Computed values

## Li2TaNbO6 in R3
HSE06@PBE results
calculated E$_{g}$: 5.46 eV